First-principles data

1. In5GaAs4Sb2 in Pmm2: PET-MAD-S 1.6 (machine-learned potential) Debye temperature from elastic constants 228.1 K
2. titanium nitride bromide in R$\bar{3}$m, #166: rev-vdW-DF2 bulk modulus 54 GPa
3. ilmenite cadmium metastannate in R$\bar{3}$, #148, uniaxially strained by +2% along [11$\bar{2}$0]: LDA average volume per atom 13 Å³/atom
4. Fe1 Ir2 in C2/m, #12, moments aligned ↑↑↓: GGA-PBEsol maximum atom-resolved spin moment 2.158 μ_B, total energy with respect to the ferromagnetically initialised state -20.35 meV per Fe atom, density of states within about 0.4 eV of the Fermi energy 1.124 states/eV per atom, DOS spin polarization near E$_{F}$ 3.03 %